Calculated properties

| compound | space group | functional | remark | highest Γ-point phonon frequency [cm-1] |
|---|---|---|---|---|
| cubic YScCu2 | Fm-3m | PET-OMat-S (machine-learned potential) | without LO-TO splitting | 193 |